According to r2SCAN, Nb3PdTi4 (Pmmm, orthorhombic) has a Ti 3d partial density of states at the Fermi level per eV per Ti atom of 1.26, a Nb 4d partial density of states at the Fermi level per eV per Nb atom of 1.24 and a Pd 4d partial density of states at the Fermi level per eV per Pd atom of 0.21. At the r2SCAN level, CuPd5Se8 (F-43m, cubic) shows a Cu 3d partial density of states at the Fermi level per eV per Cu atom of 0.22, a Pd 4d partial density of states at the Fermi level per eV per Pd atom of 0.46 and a Se 4p partial density of states at the Fermi level per eV per Se atom of 0.46.